Calculated properties

La₂GeBr₂ (space group P3̄m1, #164), in the La₂SiBr₂ lattice | HSE12s | calculated E_gap 0.53 eV
BiAlAg₂O₄ (space group P2/m, #10) | DFT-PBEsol | atomic volume 14.1 Å3/atom
CrTa₂Te₆ (space group C2/m, #12) | rMS-RPBEl (remark: doubtful: it includes the strain energy of another functional's geometry) | E_form -0.28 eV per atom
PtCoMg₄Ba₂ (space group Pm, #6) | DFT-PBEsol | a-axis lattice constant 8.660 Å | unit-cell edge length b 8.123 Å | c 8.666 Å | mass density 5.171 g/cm^3 | mean distance to the closest neighbouring atom 2.824 Å | β (conventional cell) 98.51 degrees
BiSbSTe2 (space group Cm) | vdW-DF3-opt2 | electronic density of states near the Fermi level (within about 0.2 eV) 0.118 states/eV per atom
ZnIn₅ (space group Pmma, #51) | HSE12s | calculated E_gap 0.00 eV
Cu₃Se₂ (space group R32, #155), biaxially strained by +3.6% in the (0001) plane | PET-OMAD-S (machine-learned potential) | strain energy per atom 10.58 meV per atom | mean in-plane stress (negative in compression) 2.888 GPa
RuTiO₃ (space group R3̄m, #166) | DFT-PBEsol (remark: doubtful) | electronic density of states near the Fermi level (within about 0.2 eV) 0.639 states/eV per atom
ZrLaNO₂ (space group I2₁2₁2₁, #24) | DFT-PBEsol | average electron effective mass 0.64 m₀
PdBa₂S (space group Fd3̄m, #227) | PET-OMat-S (machine-learned potential) | compression modulus 34 GPa
Sn₃Sc₃Si₂ (space group P6̄2m, #189), [11̄00], [112̄0] shear strain component = +3.6% | PET-OMat-S (machine-learned potential) | strain energy per atom 2.148 meV per atom | stress in shear 0.853 GPa
Pt₂Co₃ (space group P3̄m1, #164), biaxially strained by +0.75% in the (0001) plane | SOGGA11 | atomic volume 13.4 Å3/atom
Na₅PO₄Te (space group P4/nmm, #129) | AM05 | calculated E_gap 2.78 eV
ZnPt₂Si (space group P2₁/m, #11) | DFT-r2SCAN | E_form -0.64 eV per atom
Sn₃WS₇Te (space group Pm, #6) | DFT-HSE06 | calculated E_gap 0.00 eV
In3Ga2PSb4 (space group Imm2) | PET-MAD-S 1.6 (machine-learned potential) | elastic Debye temperature θD 227.9 K